Computed values

## LiO6Si2V clinopyroxene in C2/c
r²SCAN+U results
lead of parallel spins over the best other order: -15.5 meV per magnetic atom

## MnO6PbSi2 in C2
r²SCAN+U results
lead of parallel spins over the best other order: -20 meV per magnetic atom